Task: estimate the AM05 result for a (110)-oriented surface of Cs2RuCl6 in Fm-3m, no. 225 (14.3 Å thick film).
Answer: magnetization M 0.2 μB/atom

Q: What does r2SCAN+rVV10 give for Co$_3$PdNi in Cmcm?
A: The magnetization M is 1.3 μB/atom.

Q: What does HISS give for a (10-10)-oriented Ni$_5$Al surface in P-62m (d$_{slab}$ = 14.9 Å)?
A: The magnetization M is 0.7 μB/atom.

Task: estimate the r2SCAN+rVV10 result for a (11-20)-oriented RbNiBr$_3$ surface in P6$_3$/mmc (d$_{slab}$ = 14.5 Å) (remark: not the ground state).
Answer: magnetization M 0.4 μB/atom

Task: estimate the HSEsol result for GdGa$_2$ in P6/mmm.
Answer: magnetization M 2.4 μB/atom

Task: estimate the LDA result for a (10-10)-oriented UPdIn surface in P-62m (d$_{slab}$ = 6.2 Å).
Answer: magnetization M 0.9 μB/atom

Q: What does PBEsol+SOC give for Nb$_8$Mn$_5$Fe$_3$ in Pm-3m?
A: The magnetization M is 0.2 μB/atom.

Measurements on Co0.25Ni0.75 (alloy, Fm-3m) find a saturation moment per atom of 0.89 μB.
Q: What does BEEF-vdW give for Ni$_3$Co in P6$_3$/mmc?
A: The magnetization M is 0.9 μB/atom.

Q: What does PBEsol give for a (110)-oriented VSnS$_4$ surface in Imma (d$_{slab}$ = 7.4 Å) (remark: doubtful)?
A: The magnetization M is 0.1 μB/atom.

Task: estimate the HSE06 result for a (100)-oriented IrCo$_2$Pt surface in P4/nmm (d$_{slab}$ = 3.7 Å) (remark: doubtful: the result may owe much to the strain of another method's geometry).
Answer: magnetization M 1.4 μB/atom

Q: What does PBEsol give for a (11-20)-oriented CsInVCl$_6$ surface in P312 (d$_{slab}$ = 9.8 Å) (remark: not the ground state; doubtful: the cells may differ in a second way, such as a distortion that only some of them made, so their differences needn't come from the stated change)?
A: The magnetization M is 0.3 μB/atom.

Task: estimate the LDA result for ScTiCo2 in P4/mmm.
Answer: magnetization M 0.0 μB/atom